First-principles data

## O_i point defect near the interface of a-ZrO2 on a-Al2O3, 4.3 Å deep in a-ZrO2 from interface 1, 1 O + 2 Zr bonded in charge state +2, 3 Zr bonded in charge state -2
TASK results
remark: one site in one model; a metastable level in HSE06; the glass itself may hold the carrier; its depth differs with its charge; the same calculation in HSE06 missed its lab check
(-1/-2) charge transition level above the VBM of amorphous ZrO2: 0.45 eV